Calculated properties

the Zr-Pd-Ni-Bi compound Zr3PdNi3Bi4 (Pm) was studied in DFT (r2SCAN), where its formation enthalpy equals -0.35 eV atom⁻¹. Within DFT (r2SCAN), Zr2Co3Ni (R-3m) (-0.75% biaxial strain in the (10-10) plane) is found to have a mean atomic volume of 13.3 Å³/atom. C4H6N4O3Se2 (P-1) (3 GPa) was studied in r²SCAN+D3(BJ), where its electron band mass equals 2.02 mₑ. HfTiVTe6 (P3m1) was studied in PBEsol+SOC, where its net magnetic moment μ equals 0.14 Bohr magnetons per atom. Within DFT-PBEsol, the Mn-Pt compound Mn5Pt (Cmmm) is found to have a compression modulus of 184 GPa. Within PET-MAD-S 1.6 (machine-learned potential), vanadium tetraphosphide (C2/c) ((100)-plane biaxial strain: +1%) is found to have a strain energy per atom of 2.029 meV atom⁻¹ and a mean in-plane stress σ∥ (positive = tensile) of 2.068 GPa. Within PET-OMat-S (machine-learned potential), vanadium chromium germanide (V6CrGe) (Pm-3) (3 GPa) is found to have a mean atomic volume of 13.0 Å³/atom. Sc2Mn3Ga (R-3m) (at 5 GPa) was studied in PBEsol+DMFT, where its calculated bandgap energy equals 0.00 eV. Within DFT (r2SCAN), scandium indium aluminum nitride (Sc2In3AlN6) (P3m1) ((0001)-plane biaxial strain: +3.6%) is found to have a mean atomic volume of 12.2 Å³/atom. Within WC, zinc aluminum tin oxide (ZnAl2SnO6) (R3) (ordered R3 structure with 77% unlike-atom pairs) (remark: doubtful: it includes the strain energy of another functional's geometry) is found to have an E − E(R3 order, 100% unlike pairs) of 13.30 meV atom⁻¹. the Ca-Co compound CaCo5 (P6/mmm) was studied in LDA (VWN), where its net magnetic moment μ equals 1.30 Bohr magnetons per atom. the Ta-Ni-Zn compound Ta2Ni2Zn3 (C2/m) was studied in PBEsol+DMFT, where its largest lasting magnetic moment of any d shell in the paramagnetic regime equals 0.042 μB, its largest unscreened (instantaneous) d-shell local moment equals 1.009 μB and its effective mass enhancement equals 1.090.